Calculated properties

crystal & system & method & remark & Bader charge of Ru (ground state) [e] & Bader charge of Ru (with the core hole, counting its charge) [e] \\
\hline
pristine ruthenium (0001) substrate & surface Ru atom (bonded to 9 Ru, and to 2 C and Mo of the adsorbate; 0.1 Å above the adsorbate-free surface's top heavy atom) beside intact adsorbed Mo(C6H6)2, adsorption density 0.99 nm⁻² & r²SCAN on r²SCAN+rVV10 geometries & partly dissociated, with a bond stretched by over 18%; at best metastable, as a reacted form is lower & 0.08 & -0.21 \\